Simulation summary

formula, system, functional, shortest bond from adsorbate O to surface Ga [Å], "shortest hydrogen bond (O-H···O, from the adsorbate's H to the acceptor) [Å]", largest change in O-H bond length on adsorption [Å], largest change in C-O bond length on adsorption [Å], largest change in C-H bond length on adsorption [Å]
"MeOH adsorbed on hydroxylated β-Ga2O3(010), with 5.8 terminal OH and 5.8 bridging OH per nm²", "molecular adsorption, coverage 0.73 nm⁻²", r2SCAN+rVV10, 2.13, 2.12, 0.018, 0.016, -0.005